DFT results

FeGaNbRu (F4̄3m, no. 216) | r2SCAN | electrons per atom (filled shells, Ga 4s): 1.1 | band centre from the valence band top (filled shells, Ga 4s): -7.91 eV | electrons per atom (filled shells, Ga 4p): 2.4 | band centre from the valence band top (filled shells, Ga 4p): -3.96 eV